formula & space group & case & method & remark & formation enthalpy [eV/atom] & experiment \\
\hline
Ni3Si2 & P-6m2 & - & GGA-PBEsol & - & -0.53 & Ni3Si2 (orthorhombic, Cmc21): formation enthalpy = -224 kJ/mol, or -0.464 eV/atom (298 K) \\
VKNa$_{2}$F$_{6}$ & Fm$\bar{3}$m & - & RPBE & doubtful: it includes the strain energy of another functional's geometry & -2.60 & - \\
Sc5Al2N7 & C2/m & - & PET-OMAD-S (machine-learned potential) & - & -1.82 & - \\
InNbO2S2 & Cmmm & - & AM05 & doubtful: it includes the strain energy of another functional's geometry & -1.28 & - \\
CrTiZr$_{2}$N$_{4}$ & P2/m & - & PET-OMat-S (machine-learned potential) & - & -1.40 & - \\
InTe & P6$_{3}$/mmc & - & r2SCAN+D3(BJ) & doubtful: it includes the strain energy of another functional's geometry & -0.45 & InTe (I4/mcm): formation enthalpy = -17.2 kcal/mol (298 K) \\
GeZr$_{2}$TiO$_{8}$ & C2/m & - & GGA-PBE & doubtful: it includes the strain energy of another functional's geometry & -2.74 & - \\
Ta$_{5}$Ti$_{3}$C$_{4}$ & P3m1 & - & PET-MAD-S 1.6 (machine-learned potential) & - & -0.68 & - \\
InAlHf2O6 & P4/mmm & - & SCAN & doubtful: it includes the strain energy of another functional's geometry & -2.48 & - \\
ordered CdSe$_{0.5}$S$_{0.5}$ & F$\bar{4}$3m & - & GGA-PBE & - & -0.62 & - \\
InAl$_{2}$Ga$_{3}$N$_{3}$P$_{3}$ & P31m & - & DFT-LDA & - & -0.62 & - \\
Al$_{6}$Ru$_{3}$Ti & Amm2 & - & PBE+rVV10L & doubtful: it includes the strain energy of another functional's geometry & -0.52 & - \\
CSiGe$_{2}$ & R3m & - & GGA-PBEsol & doubtful: it includes the strain energy of another functional's geometry & 0.53 & - \\
YInN2 & P-3m1 & - & PET-OMat-S (machine-learned potential) & - & -0.77 & - \\
Al$_{3}$InMg$_{2}$O$_{8}$ & Cm & - & SevenNet-0 (machine-learned potential) & - & -2.64 & - \\
TaHf$_{2}$S$_{3}$Te$_{3}$ & Cm & - & vdW-DF & - & -1.14 & - \\
ZrLaNO$_{2}$ & Pmma & - & GGA-PBEsol & - & -2.71 & - \\
ordered Ge$_{0.75}$Si$_{0.25}$ & P$\bar{4}$m2 & - & r2SCAN meta-GGA & - & 0.01 & - \\
VTi$_{4}$C$_{5}$ & R$\bar{3}$m & - & LAK & doubtful: it includes the strain energy of another functional's geometry & -0.87 & - \\
Ga$_{6}$AgAu & R$\bar{3}$m & - & PET-OMat-S (machine-learned potential) & - & -0.01 & - \\
FeCr2Ge2O8 & P21/c & - & PBE+U & - & -2.08 & - \\
PdCs$_{2}$I$_{2}$F$_{4}$ & C2/m & - & GGA-PBEsol & doubtful: it includes the strain energy of another functional's geometry & -1.87 & - \\
VNb$_{2}$N$_{3}$ & C2/m & - & GGA-PBEsol & - & -1.16 & - \\
PtCoGeSi & Pmn2$_{1}$ & - & DFT-LDA & - & -0.56 & - \\
MgGeO$_{2}$ & Amm2 & - & rev-vdW-DF2 & - & -1.85 & - \\
TiZrHfS6 & R3 & - & DFT-LDA & doubtful: it includes the strain energy of another functional's geometry & -1.61 & - \\
MoTaCN & P$\bar{6}$ & - & r2SCAN meta-GGA & - & -0.56 & - \\
Ga$_{12}$NiLu$_{4}$ & Im$\bar{3}$m & - & GGA-PBE & - & -0.51 & - \\
Mo$_{2}$S$_{2}$SeTe & - & isolated sheet & r2SCAN meta-GGA & doubtful: it includes the strain energy of another functional's geometry & -0.72 & - \\
Na2VP2O8 & P4bm & - & PBE+U & - & -2.61 & - \\
CsCl-type HgCa & - & - & GGA-PBEsol & - & -0.61 & formation enthalpy = -114 kJ/mol (298 K, Knudsen effusion mass spectrometry) \\
TiN2S6 & Fdd2 & - & GGA-PBEsol & - & -0.02 & - \\